First-principles data

With DFT (r2SCAN), we obtain for distorted perovskite SrHfS3 an atomic volume of 23 Å3/atom.
With DFT (r2SCAN), we obtain for Ga3AlSb4 (Amm2) an atomic volume of 29 Å3/atom.